a single Al adatom on Cu(100) under 3% of biaxial tension was studied in transition-state theory on r²SCAN+rVV10 (remark: not checked against measurements; the prefactor is assumed, and may be tenfold off), where its exchange frequency per pathway with a surface atom at 25 °C equals 87000 s⁻¹, its exchange frequency per pathway with a surface atom at 100 °C equals 3.3e+06 s⁻¹, its exchange frequency per pathway with a surface atom at 250 °C equals 2.1e+08 s⁻¹ and its exchange frequency per pathway with a surface atom at 400 °C equals 2.2e+09 s⁻¹.